DFT results

According to hybrid DFT (HSE06), the (110) surface of Tl2Pb2Se3 (C2/m) (8.2 Å film) has a calculated E_gap of 1.8 eV.
According to hybrid DFT (HSE06), NiBaO3 (P6_3mc) has a calculated E_gap of 3.1 eV.
According to hybrid DFT (HSE06), the (11-20) surface of HfTiV2N4 (R3m) (6.0 Å film) has a calculated E_gap of 0.0 eV.
According to SOGGA, Zn2Cu4Ca (I4/mmm) has a calculated E_gap of 0.0 eV.